With DFT (r2SCAN), we obtain for Ru at the Σ9 (221)[1-10] symmetric tilt grain boundary in fcc Cu (substituting for Cu, 5.21 solute atoms per nm²) (remark: the solute's site lies off the boundary plane) a shortest Ru–Ru interatomic distance of 2.53 Å, a smallest distance between an ruthenium atom and any copper atom of 2.58 Å, a Bader-analysis charge state of the ruthenium solute (negative = electrons gained) of -0.16 e and a grain boundary expansion relative to the clean boundary, measured along the boundary normal of 0.12 Å.